{"compound": "cubic double perovskite Sr₂MgWO₆", "method": "DFT (r2SCAN)", "CBM effective mass [m_0]": 1.20}